| compound | case | method | remark | thermochemical threshold energy at 0 K [eV] |
|---|---|---|---|---|
| gas-phase dissociative electron attachment e⁻ + SiMe2(tBu) → SiMe(tBu)⁻ + CH3 | - | B2GP-PLYP-D3(BJ)//ωB97X-D3(BJ) | not checked against measurements | 2.13 |
| gas-phase dissociative electron attachment e⁻ + SnEt3Cl → SnEt2Cl + C2H5⁻ | - | ωB97M-V//ωB97X-D3(BJ) | not checked against measurements | 2.99 |
| the gas-phase dissociative ionization e⁻ + CHF2CHF → C2HF3 + H⁺ + 2 e⁻ | parent molecule: 1,2,2-trifluoroethyl radical | B2GP-PLYP-D3(BJ)//ωB97X-D3(BJ) | not checked against measurements | 15.42 |
| gas-phase dissociative ionization e⁻ + AlCl(OiPr) → AlCl⁺ + OiPr + 2 e⁻ | - | CCSD(T)//ωB97X-D3(BJ) | not checked against measurements | 12.17 |
| dissociative electron attachment to gas-phase PtCl2(CO) producing PtCl2⁻ and CO | - | r2SCAN-D4//ωB97X-D3(BJ) | not checked against measurements | -1.46 |
| gas-phase dissociative ionization e⁻ + GaH3(NHMe2) → GaH2(NHMe2)⁺ + H + 2 e⁻ | - | PBE0-D3(BJ)//ωB97X-D3(BJ) | not checked against measurements | 8.81 |
| the gas-phase ion-pair formation e⁻ + YCl3(NHMe2) → YCl2(NHMe2)⁺ + Cl⁻ + e⁻ | - | r2SCAN-D4//ωB97X-D3(BJ) | not checked against measurements | 7.53 |
| dissociative ionization of gaseous NiCl2(NH3) by electron impact to give NiCl2 + NH3⁺ + 2 e⁻ | - | B2GP-PLYP-D3(BJ)//ωB97X-D3(BJ) | not checked against measurements | 11.29 |
| the gas-phase dissociative electron attachment e⁻ + TaMeCl2 → TaMeCl⁻ + Cl | - | PBE0-D3(BJ)//ωB97X-D3(BJ) | not checked against measurements; a ground state's spin is unsure | 4.09 |
| the gas-phase dissociative electron attachment e⁻ + BH3(PH3) → BH2(PH3) + H⁻ | - | r2SCAN-D4//ωB97X-D3(BJ) | not checked against measurements | 3.02 |
| gas-phase dissociative electron attachment e⁻ + SnMe(NH2)3 → Sn(NH2)3 + CH3⁻ | - | ωB97M-V//ωB97X-D3(BJ) | not checked against measurements | 2.76 |
| gas-phase dissociative ionization e⁻ + SiMe2(OMe) → SiMe2 + OCH3⁺ (rearranged) + 2 e⁻ | - | PBE0-D3(BJ)//ωB97X-D3(BJ) | not checked against measurements | 11.11 |
| gas-phase DEA reaction SiF3(NH2) + e⁻ → SiF2(NH2)⁻ + F | - | CCSD(T)//ωB97X-D3(BJ) | not checked against measurements | 5.38 |
| electron-impact dissociative attachment of RuCl2(CO)2 gas forming RuCl(CO)2 and Cl⁻ | - | CCSD(T)//ωB97X-D3(BJ) | not checked against measurements | -0.70 |
| the gas-phase dissociative ionization e⁻ + iPrOH → CH3CH(CH2)OH + H⁺ + 2 e⁻ | parent molecule: isopropanol | CCSD(T)//ωB97X-D3(BJ) | - | 17.94 |
| gas-phase DEA reaction SnH2F2 + e⁻ → SnHF2⁻ + H | - | B2GP-PLYP-D3(BJ)//ωB97X-D3(BJ) | not checked against measurements | 0.00 |